Simulation summary

crystal, symmetry, system, method, remark, result
gas-phase ion-pair formation e⁻ + toluene → Ph⁺ + CH3⁻ + e⁻, -, -, CCSD(T)//ωB97X-D3(BJ), not checked against measurements, 0 K thermochemical limit for the reaction 12.56 eV
amorphous InGaZnO4 of low density (5.53 g/cm³), -, "O atom (bonded to 2 Ga and 1 Zn at 1.83 to 1.97 Å), defect-free, quenched sample 2", r2SCAN, such values missed their lab check; a learned potential made the glass, oxygen-17 quadrupolar coupling C_Q 5.59 MHz; EFG tensor asymmetry 0.36
α-cristobalite SiO2(101) with 4.9 single silanols per nm², -, "etch step (*O)2SiF2 + CH2F2(g) → (*O)SiF3 + *OCH2F (CH2F2 breaking the Si-O back bond; once the site has reacted with 1 HF), 1.63 nm² cell", r²SCAN+rVV10, not checked against measurements, adsorption energy E_ads before reaction (negative = exothermic) -0.35 eV; relative energy of the product (separated reactants = 0) -0.15 eV; reaction energy ΔE at the best site identified (product minus isolated reactants) -0.30 eV
"fluorinated monoclinic ZrO2(-111), with 18.0 F per nm²", -, "band of the Zr-F stretch of F bonded to Zr (6 modes per cell), 1.3 nm² cell", rev-vdW-DF2, not checked against measurements, infrared band strength per cell for out-of-plane polarisation 280 km/mol
gas-phase reaction RuCp(dmpd) + NH3 → Ru(dmpd)(NH2) + CpH, -, "dmpd: 2,4-dimethylpentadienyl", ωB97M(2)//PBE0-D3(BJ), not checked against measurements, "molar enthalpy of reaction, Δ_rH_m, at 298 K 266.8 kJ/mol"
clean amorphous HfO2 surface, -, "reaction Hf* + 4 CH3OH(g) → Hf vacancy holding 4 H + Hf(OCH3)4(g) at a top Hf atom (originally bonded to 5 O), 1.19 nm² cell", ωB97M-V//r²SCAN+rVV10, r2SCAN+rVV10 missed its lab check on which materials etch; one patch of a glass that a learned potential made, "overall reaction energy, normalized per atom removed -1.93 eV"
wurtzite ZnO, P63mc, Sb on Zn's site, G0W0@r²SCAN + r²SCAN relaxation energies, an unsure finite-size correction; the host's gap may be too narrow; not converged with the cell's size; not checked against measurements, (3+/2+) charge transition level above the VBM 1.33 eV
clean (110)-oriented AlAs surface, -, "reaction Bi (adatom) + As (top layer) → Bi (top layer) + As (adatom) (an adatom's exchange into the top layer), 1.36 nm² cell", transition-state theory on RPBE//r²SCAN+rVV10, not checked against measurements; a lower path may exist, log10 of the rate constant in s⁻¹ at 400 °C 0.4; log10 of the rate constant in s⁻¹ at 550 °C 2.6; log10 of the rate constant in s⁻¹ at 700 °C 4.1
gas-phase reaction V(OtBu)4 + H2O → V(OH)(OtBu)3 + tBuOH, -, -, transition-state theory on ωB97M-V//PBE0-D3(BJ), not checked against measurements; the barrier from the reactants' complex may be much higher, "log10(k_obs/s⁻¹) under pseudo-first-order conditions, 100 Pa co-reactant, 200 °C -3.3; log10(k_obs/s⁻¹) under pseudo-first-order conditions, 100 Pa co-reactant, 300 °C -2.4; log10(k_obs/s⁻¹) under pseudo-first-order conditions, 100 Pa co-reactant, 400 °C -1.7"
CH3CCH(ads) on Co(0001), -, -, RPBE//rev-vdW-DF2, the same calculation in rev-vdW-DF2 missed its lab check on binding energies, Gibbs free energy change on adsorption (harmonic) at 200 °C and 10 Pa -0.47 eV; Gibbs free energy change on adsorption (harmonic) at 300 °C and 10 Pa -0.20 eV; Gibbs free energy change on adsorption (harmonic) at 400 °C and 10 Pa 0.06 eV
I in place of one Nb atom 1.2 Å below the Si-terminated NbSi2(10-12) surface, -, I relaxes off the site, rev-vdW-DF2, this method missed its lab check on pure metals; a host atom moved far off its site; reference state: a host atom moved far off its site, ΔE_seg (this site minus the equivalent site at 4.1 Å depth) -4.82 eV
gas-phase reaction RuO4 + HOSiH2OSiH2OH → RuO3(OSiH2OSiH2OH)(OH), -, second reactant: a molecular model of a pair of neighbouring silanols; surface modeled: silica, ωB97X-D3(BJ), -, Hirshfeld atomic charge on ruthenium in reactant 1 1.07 e; internuclear distance of the reacting H–O bond in the second reactant 0.97 Å; Mayer bond order (MBO) of the reactive H–O bond in the second reactant 0.93
the reaction AlHCl2* → AlHCl* + Cl* on Rh(111), -, -, rev-vdW-DF2, this method puts whole depositions too far uphill; a bond is so stretched that an adsorbate may be little more than its pieces, energy of reaction with all species adsorbed separately -0.18 eV
gas-phase ion-pair formation e⁻ + AsHEt → AsH⁻ + C2H5⁺ + e⁻, -, -, CCSD(T)//ωB97X-D3(BJ), not checked against measurements, 0 K thermochemical limit for the reaction 9.40 eV
initial complex formed between RhCl(PF3)2 and CH3OH in the gas phase before protolytic cleavage to Rh(CH3O)(PF3)2 and HCl, -, singlet, ωB97X-D3(BJ), -, distance between the Rh and Cl atoms whose bond is broken in the reaction 2.32 Å; Mayer bond order of the reaction's scissile Rh–Cl bond 0.73; distance between the H and O atoms whose bond is broken in the reaction 0.98 Å; Mayer bond order of the reaction's scissile H–O bond 0.91; Rh-O bond distance (bond that forms during the reaction) 2.16 Å; MBO(Rh–O) for the bond formed during the reaction 0.33
tBuCOOH adsorbed on amorphous Si3N4 with 4.3 NH2 and 4.3 NH per nm², -, "coverage 0.86 per nm², intact", rev-vdW-DF2//r²SCAN+rVV10, "not checked against measurements; one small patch, and a learned potential made the glass; the surface is metastable, as it has a lower form", E_ad (negative values indicate attraction to the surface) -0.99 eV
gaseous TeCl(NiPr2), -, -, PBE0-D3(BJ), -, dipole moment μ 3.30 D; HOMO eigenvalue -6.12 eV; calculated E_LUMO − E_HOMO 4.31 eV; zero-point vibrational energy 515.0 kJ/mol; S⦵(298 K) 467 J/(mol K); calculated harmonic wavenumber of the strongest IR absorption band 3130 cm-1
the gas-phase dissociative ionization e⁻ + SnH(OMe)3 → Sn(OMe)3⁺ + H + 2 e⁻, -, -, ωB97M-V//ωB97X-D3(BJ), not checked against measurements, 0 K thermochemical limit for the reaction 10.62 eV
α-AlF3(01-12) at its fivefold-coordinated site, -, "reaction Al* + 3 F* + 3 SiCl4(g) → Al vacancy + AlCl3(g) + 3 SiFCl3(g) at a top Al atom (originally bonded to 5 F), 1.92 nm² cell", HSE06-D3(BJ)//r²SCAN+rVV10, r2SCAN+rVV10 missed its lab check on which materials etch, "overall reaction energy, normalized per atom removed 4.39 eV"
2H-MoS2, P63/mmc, rhodium substituting for molybdenum, DD-RSH-CAM, less sure for a partly filled d or f shell; a charge may not be stable; a lower state may be missing, (-/2-) charge transition level above the VBM 1.39 eV; (-/2-) charge transition level below the CBM 0.08 eV
Ru2Si3 deposition via 2 RuH2(PF3)4(g) + 6 SiH2I2(g) → Ru2Si3(s) + 3 SiI4(g) + 8 PF3(g) + 8 H2(g), -, -, ωB97M-V with measured sublimation enthalpies and rev-vdW-DF2's formation energy of the solid, this method missed its lab check, reaction enthalpy at 298 K 0.53 eV
O-site N dopant in amorphous InGaZnO (In/Ga/Zn = 4/2/3), -, "at an O site originally bonded to Ga at 1.85 Å, Zn at 1.87 Å, In at 2.14 Å", HSE06 (relaxed in HSE06), "a learned potential made the glass; not checked against measurements, and a related check on crystals missed; one site in one model", (+/0) charge transition level below the CBM 0.76 eV; (0/-) charge transition level below the CBM 0.67 eV; (+/-) charge transition level above the VBM 1.47 eV; (+/0) charge transition level above the VBM 1.43 eV; (0/-) charge transition level above the VBM 1.52 eV
the reactant complex of the gas-phase protolysis TaF5 + HCl → TaClF4 + HF, -, singlet, ωB97X-D3(BJ), -, distance between the Ta and F atoms whose bond is broken in the reaction 1.89 Å; Mayer bond order of the reaction's scissile Ta–F bond 0.99; distance between the H and Cl atoms whose bond is broken in the reaction 1.29 Å; Mayer bond order of the reaction's scissile H–Cl bond 0.94; Ta-Cl bond distance (bond that forms during the reaction) 2.79 Å; MBO(Ta–Cl) for the bond formed during the reaction 0.30
surface reaction AlH3Cl_ads → AlH2Cl_ads + H_ads on single-crystal W(110), -, -, RPBE//rev-vdW-DF2, this method puts whole depositions too far uphill, energy of reaction with all species adsorbed separately -0.24 eV
gas-phase dissociation ZrCp(NMe2)⁺ (rearranged) → Zr(NMe2) + Cp⁺, -, -, ωB97M-V//ωB97X-D3(BJ), not checked against measurements; a ground state's spin is unsure, dissociation energy D_0 7.52 eV
clean Cu(111), -, "Si atom (bonded to H and 3 C) of intact adsorbed SiHMe3, coverage 1.14 per nm²", r²SCAN on r²SCAN+rVV10 geometries, -, "Q_Bader of Si (ground state) 2.72 e; Bader charge on core-ionised Si, counting the hole's positive charge 1.63 e; change in adsorbate Bader electron population from the ground state to the core-hole state (overestimates electron transfer) 0.44"
clean Ru(0001), -, "reaction Ru(tmm)(CO)3 → C7H5O3Ru* + H* (by C-H scission; Ru(tmm)(CO)3 = tricarbonyl(trimethylenemethane)ruthenium) at a full inhibitor layer of 1,3-dimethylimidazol-2-ylidene (bound by IMe → C5H7N2* + ½ H2; 3.8 per nm²), 1.57 nm² cell, gas at 10 Pa", transition-state theory on r²SCAN+rVV10, "not checked against measurements; from a constrained structure, not a true saddle; with estimated vibrations", "Arrhenius parameter E_a for the rate constant from the adsorbed state at 250 °C 3.98 eV; log10 of the frequency factor for reaction of the adsorbed molecule in s⁻¹ at 250 °C 12.5; log10 of the first-order rate constant for reaction of the adsorbed species, in s⁻¹, at 250 °C -25.9; log10 of the reaction probability per impingement at T = 250 °C -39.3"
wurtzite AlN with B on 6.25% of the cation sites, -, "stress-free, one quasi-random Al45B3N48 cell", PBEsol, the same calculation in r2SCAN+rVV10 missed its lab check, k_t^2 6.7 %
am-Ga2O3, -, "O atom (bonded to 3 Ga; 3.96 Å from the defect) at interstitial H (charge -1; as H on metal; nearest metals Ga at 1.6 Å, Ga at 2.1 Å, Ga at 2.8 Å, Ga at 2.8 Å and Ga at 3.5 Å)", r2SCAN, "not checked against measurements; a learned potential made the glass; usually not the lowest form at this charge; without the cell's charged background, about 0.2 eV higher per unit of positive charge; with the core hole its sign may differ", initial-state O 1s core-level binding energy shift relative to the O average in the defect-free film -0.22 eV; defect-induced initial-state shift in the O 1s binding energy of the same atom -0.30 eV
amorphous InGaZnO_x (In/Ga/Zn molar ratio 5/1/3), -, "O atom (bonded to 2 In and 1 Ga; 2.85 Å from the defect) at an O vacancy holding two H (charge +2; as one H on metal and a hydroxyl; the missing O was bonded to 2 In and 1 Zn; nearest metals In at 2.0 Å, In at 2.1 Å, Zn at 2.3 Å, In at 3.2 Å and Zn at 3.3 Å)", LAK on r²SCAN geometries, such values missed their lab check; a learned potential made the glass, oxygen-17 quadrupolar coupling C_Q 4.08 MHz
addition of H⁺ and Cl⁻ to neutral [PtCl(OH)3(H2O)2] in water to form [PtCl2(OH)2(H2O)2] with elimination of H2O, -, -, ωB97M-V/SMD//B3LYP-D4 with 12 explicit outer waters plus a DLPNO-CCSD(T) correction found without them, "not checked against measurements, and ωB97M-V/SMD's mean absolute error on binding constants is 1.8 log units", log10 equilibrium constant (25 °C) 4.6
cubic BAs, -, "aluminum substituting for boron, neutral, 1e20 defects/cm³", PBEsol (partly with r²SCAN force constants) + T-matrix and Boltzmann transport, the same calculation in r2SCAN missed its lab check, mean defect scattering rate of 1.5 THz phonons 0.21 ns⁻¹; mean defect scattering rate of 2 THz phonons 0.76 ns⁻¹; mean defect scattering rate of 3 THz phonons 8.7 ns⁻¹; mean defect scattering rate of 4 THz phonons 120 ns⁻¹; mean defect scattering rate of 6 THz phonons 51 ns⁻¹; mean defect scattering rate of 8 THz phonons 26 ns⁻¹